{"compound": "beta-NaVO3", "space_group": "Pnma", "method": "r²SCAN+rVV10", "crystallographic density Dx [g cm⁻³]": 3.05, "formation energy ΔEcp relative to the most competing phases [meV per atom]": 8, "atomization energy per atom [eV per atom]": 5.43, "experiment": "density 2.92 g/cm³ (β, metamunirite, calculated from unit cell, X-ray)"}